Computed values

formula  system  method  remark  result
ZnEt2 adsorbed on bare rutile GeO2(110)  coverage 0.93 per nm², reacted: split into ZnC2H5 (on O) and C2H5 (on Ge), 1 Zn-C bond opened  rev-vdW-DF2//r²SCAN+rVV10  not checked against measurements; depends on the slab's thickness; other products may be lower  reactive adsorption energy from the gas (negative if exothermic) -2.62 eV
amorphous SiO2 with 4.1 OH per nm²  band of the Si-O stretch of O bonded to Hf and Si (mixed with the Si-O stretch of OH bonded to Si; the lower in wavenumber of 2 such; one mode per cell) at the reacting site before the step (O)2Hf(NEtMe)2* + H2O → (O)2Hf(NEtMe)(OH)* + HNEtMe (earlier: Hf(NEtMe)4 binds at O-H and loses NEtMe as HNEtMe, then the grafted group loses NEtMe as HNEtMe to another O-H), 1.5 nm² cell  r²SCAN+rVV10  such values missed their lab check in r2SCAN+rVV10; one small patch, and a learned potential made the glass  harmonic wavenumber 999 cm-1